PBE0-D3(BJ)/SMD//B3LYP-D4 with no outer waters predicts that aqueous complex formation ([Co(H2O)6]^2+ + C6H5O^- = [Co(C6H5O)(H2O)5]^+ + H2O) (ligand, in any protonation state: phenolate) (remark: the same calculation in ωB97M-V/SMD missed its lab check; the method's mean absolute error on like measurements is 8.8 log units) has a log10 of the binding constant at 25 °C of 8.8.

DLPNO-CCSD(T)/CBS//B3LYP-D4 plus ωB97M-V/SMD solvation with no outer waters predicts that the aqueous equilibrium [HfCl5(H2O)]⁻ + Cl⁻ ⇌ [HfCl6]²⁻ + H2O (remark: the same calculation in ωB97M-V/SMD missed its lab check; the method's mean absolute error on like measurements is 9.5 log units) has a log10 of the binding constant at 25 °C of 5.2.

ωB97M-V/C-PCM//B3LYP-D4 with no outer waters predicts that the displacement of 2 H2O from [Sr(H2O)9]²⁺(aq) by C4H4O6²⁻(aq) to form [Sr(C4H4O6)(H2O)7](aq) (ligand, in any protonation state: L-tartrate) (remark: the same calculation in ωB97M-V/SMD missed its lab check) has a log10 of the binding constant at 25 °C of 6.2.

ωB97M-V/SMD//B3LYP-D4 with 12 explicit outer waters gives the aqueous equilibrium [Cu(NH3)(H2O)2]⁺ + NH3 ⇌ [Cu(NH3)2]⁺ + 2 H2O (remark: this method missed its lab check; the method's mean absolute error on like measurements is 1.8 log units) a log10 of the binding constant at 25 °C of 5.8 and a standard Gibbs energy of reaction at 25 °C of -33.4 kJ/mol.

r²SCAN-D4/SMD//B3LYP-D4 with 12 explicit outer waters gives the aqueous equilibrium [La(H2O)9]³⁺ + HPO4²⁻ ⇌ [La(HPO4)(H2O)7]⁺ + 2 H2O (ligand, in any protonation state: phosphate) (remark: the same calculation in ωB97M-V/SMD missed its lab check; the method's mean absolute error on like measurements is 1.9 log units) a log10 of the binding constant at 25 °C of 4.7.

r²SCAN-D4/SMD//B3LYP-D4 with 12 explicit outer waters predicts that the aqueous equilibrium [Pt(H2O)4]²⁺ + C2H8N2 ⇌ [Pt(C2H8N2)(H2O)2]²⁺ + 2 H2O (ligand, in any protonation state: ethylenediamine) (remark: the same calculation in ωB97M-V/SMD missed its lab check; the method's mean absolute error on like measurements is 1.9 log units; a structure keeps a stray imaginary mode) has a log10 of the binding constant at 25 °C of 27.7.

LC-ωPBE-D3(BJ)/SMD//B3LYP-D4 with no outer waters gives the aqueous equilibrium [Cu(H2O)4]⁺ + H2NSO3⁻ ⇌ [Cu(H2NSO3)(H2O)3] + H2O (ligand, in any protonation state: sulfamate) (remark: the same calculation in ωB97M-V/SMD missed its lab check; the method's mean absolute error on like measurements is 8.8 log units) a log10 of the binding constant at 25 °C of 4.0.

PBE0-D3(BJ)/SMD//B3LYP-D4 with no outer waters predicts that aqueous complex formation ([Co(H2O)6]^2+ + C3H3N2^- = [Co(C3H4N2)(OH)(H2O)4]^+ + H2O) (ligand, in any protonation state: pyrazole) (remark: the same calculation in ωB97M-V/SMD missed its lab check; the method's mean absolute error on like measurements is 8.8 log units) has a log10 of the binding constant at 25 °C of 13.5.